First-principles data

Within DFT-r2SCAN, Cd3Sn2PbAs3Sb3 (Cm, #8) is found to have a D_calc of 5.914 g/cm³, an average nearest-neighbor distance ⟨dNN⟩ of 2.677 Å, an a-axis length of 7.782 Å, a lattice parameter b of 13.49 Å, a lattice constant c of 7.787 Å and an angle β between the conventional lattice vectors a and c of 109.5 degrees.
Ga5PNAs2Sb (Cm, #8) was studied in DFT-r2SCAN, where its D_calc equals 5.369 g/cm³, its average nearest-neighbor distance ⟨dNN⟩ equals 2.266 Å, its a-axis length equals 12.87 Å, its lattice parameter b equals 3.894 Å, its lattice constant c equals 9.489 Å and its angle β between the conventional lattice vectors a and c equals 120.1 degrees.
Within DFT-HSE06, K2TaNbO6 (Imm2, #44) is found to have a D_calc of 5.809 g/cm³, an average nearest-neighbor distance ⟨dNN⟩ of 2.083 Å, an a-axis length of 5.674 Å, a lattice parameter b of 7.935 Å, a lattice constant c of 5.689 Å and an average bond length from Nb to its 6 closest atoms of 2.001 Å.
Within DFT-r2SCAN, HfTiCrIr (I4/mmm) (remark: doubtful) is found to have a D_calc of 12.38 g/cm³, an average nearest-neighbor distance ⟨dNN⟩ of 2.724 Å, an a-axis length of 4.442 Å, a lattice constant c of 12.80 Å, an average bond length from Hf to its 14 closest atoms of 2.920 Å and an average bond length from Ti to its 14 closest atoms of 2.917 Å.
Within DFT-PBEsol, K4NaLiP2 (C2/m, #12) is found to have a D_calc of 1.817 g/cm³, an average nearest-neighbor distance ⟨dNN⟩ of 3.051 Å, an a-axis length of 22.62 Å, a lattice parameter b of 5.021 Å, a lattice constant c of 8.650 Å and an angle β between the conventional lattice vectors a and c of 112.5 degrees.
TaNb3Cr4B8 (Cm, #8) was studied in DFT-r2SCAN, where its D_calc equals 7.929 g/cm³, its average nearest-neighbor distance ⟨dNN⟩ equals 2.039 Å, its a-axis length equals 8.894 Å, its lattice parameter b equals 6.065 Å, its lattice constant c equals 6.272 Å and its angle β between the conventional lattice vectors a and c equals 111.0 degrees.
TaNb3As4Se4 (C2, #5) was studied in DFT-r2SCAN, where its D_calc equals 7.831 g/cm³, its average nearest-neighbor distance ⟨dNN⟩ equals 2.640 Å, its a-axis length equals 6.270 Å, its lattice parameter b equals 12.29 Å, its lattice constant c equals 6.270 Å and its angle β between the conventional lattice vectors a and c equals 109.3 degrees.
Sr8Ir4CoPt3 (R3m, #160) was studied in DFT-PBEsol, where its D_calc equals 6.867 g/cm³, its average nearest-neighbor distance ⟨dNN⟩ equals 2.768 Å, its a-axis length equals 8.609 Å, its lattice constant c equals 23.90 Å, its average bond length from Pt to its 3 closest atoms equals 2.536 Å and its average bond length from Co to its 3 closest atoms equals 2.341 Å.
Within DFT-r2SCAN, YbPd5 (P6/mmm, #191) is found to have a D_calc of 11.08 g/cm³, an average nearest-neighbor distance ⟨dNN⟩ of 2.711 Å, an a-axis length of 5.243 Å, a lattice constant c of 4.439 Å and an average bond length from Pd to its 6 closest atoms of 2.660 Å.
MgSn3PbSe5 (Cm, #8) was studied in DFT-HSE06, where its D_calc equals 6.128 g/cm³, its average nearest-neighbor distance ⟨dNN⟩ equals 2.834 Å, its a-axis length equals 13.98 Å, its lattice parameter b equals 4.205 Å, its lattice constant c equals 10.42 Å and its angle β between the conventional lattice vectors a and c equals 119.7 degrees.
V2SnO6 (Cm, #8) was studied in DFT-r2SCAN, where its D_calc equals 5.234 g/cm³, its average nearest-neighbor distance ⟨dNN⟩ equals 1.885 Å, its a-axis length equals 14.21 Å, its lattice parameter b equals 3.048 Å, its lattice constant c equals 4.652 Å and its angle β between the conventional lattice vectors a and c equals 94.59 degrees.
Within DFT-r2SCAN, RbCdSbBr6 (P312, #149) is found to have a D_calc of 3.864 g/cm³, an average nearest-neighbor distance ⟨dNN⟩ of 2.868 Å, an a-axis length of 7.241 Å, a lattice constant c of 7.563 Å and an average bond length from Br to its 2 closest atoms of 2.807 Å.
Fe2Pt2Cu5Ni (Pm, #6) was studied in DFT-PBEsol, where its D_calc equals 11.88 g/cm³, its average nearest-neighbor distance ⟨dNN⟩ equals 2.518 Å, its a-axis length equals 4.526 Å, its lattice parameter b equals 2.621 Å, its lattice constant c equals 10.46 Å and its angle β between the conventional lattice vectors a and c equals 98.10 degrees.
VCu3Ru5 (Imm2, #44) was studied in DFT-r2SCAN, where its D_calc equals 10.70 g/cm³, its average nearest-neighbor distance ⟨dNN⟩ equals 2.591 Å, its a-axis length equals 3.623 Å, its lattice parameter b equals 8.134 Å, its lattice constant c equals 7.864 Å and its average bond length from Ru to its 12 closest atoms equals 2.631 Å.
Within DFT-PBEsol, CoCuCr2O8 (C2/m, #12) is found to have a D_calc of 4.396 g/cm³, an average nearest-neighbor distance ⟨dNN⟩ of 1.698 Å, an a-axis length of 8.023 Å, a lattice parameter b of 5.376 Å, a lattice constant c of 6.217 Å and an angle β between the conventional lattice vectors a and c of 92.80 degrees.
Within DFT-r2SCAN, NbVIr6 (P-6m2, #187) is found to have a D_calc of 18.79 g/cm³, an average nearest-neighbor distance ⟨dNN⟩ of 2.701 Å, an a-axis length of 5.489 Å, a lattice constant c of 4.393 Å, an average bond length from V to its 12 closest atoms of 2.723 Å and an average bond length from Nb to its 12 closest atoms of 2.735 Å.